Computed values

CsFe$_{2}$P$_{4}$ (I4/mmm, no. 139) / r2SCAN meta-GGA / shear modulus: 48 GPa / elastic modulus (E): 116 GPa